[r²SCAN] Co₄HoB (space group P6/mmm): net moment without 4f moments = 4.48 μB per formula unit, magnetisation without 4f moments = 0.72 T, spin polarisation at Fermi level percent without 4f moments = -29
[r²SCAN] IrPr₃O₇ (space group Cmcm): net moment without 4f moments = 0.00 μB per formula unit
[r²SCAN] Co₁₂Nd₂P₇ (space group P6̄): net moment without 4f moments = 9.36 μB per formula unit, magnetisation without 4f moments = 0.42 T, spin polarisation at Fermi level percent without 4f moments = 76
[r²SCAN] NdCrGe3 (space group P63/mmc): net moment without 4f moments = 0.00 μB per formula unit
[r²SCAN+U] Fe₂NdBaO₅ (space group Pmma): net moment without 4f moments = 0.00 μB per formula unit
[r²SCAN+U] Cr₂ErSmO₈ (space group F222): net moment without 4f moments = 2 μB per formula unit, magnetisation without 4f moments = 0.15 T
[r²SCAN] GaNd (space group Cmcm): net moment without 4f moments = 0.28 μB per formula unit, magnetisation without 4f moments = 0.063 T, spin polarisation at Fermi level percent without 4f moments = 40
[r²SCAN] IrPm₂LiO₆ (space group P2₁/c): net moment without 4f moments = 0.00 μB per formula unit
[r²SCAN+rVV10] RuTb₇I₁₂ (space group R3̄): net moment without 4f moments = 1.01 μB per formula unit, magnetisation without 4f moments = 0.016 T, spin polarisation at Fermi level percent without 4f moments = -60
[r²SCAN+U] Sr2ErCu2GaO7 (space group Ima2): net moment without 4f moments = 0.00 μB per formula unit
[r²SCAN] IrPr₂LiO₆ (space group P2₁/c): net moment without 4f moments = 0.00 μB per formula unit
[r²SCAN+rVV10] Am₄SmSe₅ (space group R3̄m): net moment without 4f moments = 27.80 μB per formula unit, magnetisation without 4f moments = 1.22 T, spin polarisation at Fermi level percent without 4f moments = 38
[r²SCAN+U] CrDyO₄ (space group I4₁22): net moment without 4f moments = 1 μB per formula unit, magnetisation without 4f moments = 0.15 T
[r²SCAN] orthorhombic Cu₃HoBa₂O₇: net moment without 4f moments = 0.00 μB per formula unit
[r²SCAN+rVV10] PaSm₂Na₂S₆ (space group C2/m): net moment without 4f moments = 1 μB per formula unit, magnetisation without 4f moments = 0.042 T
[r²SCAN] Co₅ErP₃ (space group Pnma): net moment without 4f moments = 0.00 μB per formula unit
[r²SCAN+U] NdFe3(BO3)4 (space group R32): net moment without 4f moments = 0.00 μB per formula unit
[r²SCAN] In₉Pd₄Tb₁₁ (space group Cmmm): net moment without 4f moments = 0.35 μB per formula unit, magnetisation without 4f moments = 0.007 T, spin polarisation at Fermi level percent without 4f moments = 4
[r²SCAN] Tb3OsO7 (space group Cmcm): net moment without 4f moments = 0.00 μB per formula unit
[r²SCAN] RuTm₆O₁₂ (space group R3̄) (remark: 4f levels left out): net moment without 4f moments = 2 μB per formula unit, magnetisation without 4f moments = 0.096 T, spin polarisation at Fermi level percent without 4f moments = 100
[r²SCAN] Fe₂Nd₂O₃Se₂ (space group I4/mmm): net moment without 4f moments = 0.00 μB per formula unit
[r²SCAN+U] BaDyFe2O5 (space group Pmma): net moment without 4f moments = 0.00 μB per formula unit
[r²SCAN] FeSmB₄ (space group Pbam): net moment without 4f moments = 1.56 μB per formula unit, magnetisation without 4f moments = 0.30 T, spin polarisation at Fermi level percent without 4f moments = 29
[r²SCAN+rVV10] Dy5CoSb2 (space group Pnma): net moment without 4f moments = 0.00 μB per formula unit
[r²SCAN+rVV10] BiNd₂ (space group I4/mmm): net moment without 4f moments = 0.77 μB per formula unit, magnetisation without 4f moments = 0.095 T, spin polarisation at Fermi level percent without 4f moments = -34
[r²SCAN] Fe₂NdSi₂ (space group I4/mmm): net moment without 4f moments = 5.09 μB per formula unit, magnetisation without 4f moments = 0.72 T, spin polarisation at Fermi level percent without 4f moments = 13
[r²SCAN] Pr2Nd3PuN6 (space group C2/m): net moment without 4f moments = 4.38 μB per formula unit, magnetisation without 4f moments = 0.25 T, spin polarisation at Fermi level percent without 4f moments = 60
[r²SCAN+U] Ho5V2O12 (space group P-1): net moment without 4f moments = 0.00 μB per formula unit
[r²SCAN+U] GaCu₂TbSr₂O₇ (space group Ima2): net moment without 4f moments = 0.00 μB per formula unit
[r²SCAN] Tl₃Tb₅ (space group I4/mcm): net moment without 4f moments = 0.00 μB per formula unit
[r²SCAN+U] DyNiSO₇H₃ (space group Pnma): net moment without 4f moments = 0.00 μB per formula unit
[r²SCAN] Sr2ErReO6 (space group Fm-3m) (remark: 4f levels left out): net moment without 4f moments = 2 μB per formula unit, magnetisation without 4f moments = 0.17 T, spin polarisation at Fermi level percent without 4f moments = 100